First-principles data

When SiH4 (space group I-43m) is calculated with r²SCAN, the calculated bandgap energy is 7.47 eV.
We ran PET-MAD-S 1.6 (machine-learned potential) on Ta3Pb (space group I-42m) and found that its average volume per atom is 20.0 Å³/atom.
We ran PET-OMat-S (machine-learned potential) on Ga4P3N (space group Pm-3m) and found that its compression modulus is 105 GPa.
When EuNiGe3 (space group I4mm) is calculated with PBEsol, the average volume per atom is 17.9 Å³/atom.